Within r²SCAN molecular dynamics, a lattice Hf atom given an initial recoil energy in hafnia (HfO2) (monoclinic baddeleyite, a < b < c, β = 99°, 7-fold coordinated by O, 192-atom cell at 0 K, recoil about 3° off [-100] and 46° from the nearest bond direction, path passing 0.9 Å from the O atom 3.4 Å ahead, single trajectory at 46.9 eV recoil energy) is found to have a time of maximum potential energy of 118.8 fs, a PKA displacement magnitude Δr at maximum E_pot of 3.85 Å, a d_min(Hf–Hf) reached in the cell of 2.15 Å, a d_min(Hf–O) reached in the cell of 1.56 Å and a d_min(O–O) reached in the cell of 1.97 Å.
Within r²SCAN molecular dynamics, a lattice O atom given an initial recoil energy in silica (SiO2) (alpha-quartz phase, 2 bonds to silicon, simulation cell of 180 atoms at 0 K, initial velocity roughly 3° from [10-10] and 28° from head-on to a bonded neighbour, Si atom 1.4 Å forward along that line and 0.8 Å off it, one run with recoil energy 35.7 eV) is found to have a time of maximum potential energy of 43.4 fs, a PKA displacement magnitude Δr at maximum E_pot of 3.36 Å, a d_min(O–O) reached in the cell of 1.61 Å, a d_min(O–Si) reached in the cell of 1.12 Å and a d_min(Si–Si) reached in the cell of 2.38 Å.